Computed values

compound	space group	method	remark	mixing energy relative to PdSiS3 and PtSiS3 in the C2/m structure [meV/atom]
PdPtSi2S6	Cm, no. 8	rev-vdW-DF2	doubtful: the cell and its end members may not have kept one structure	-0.735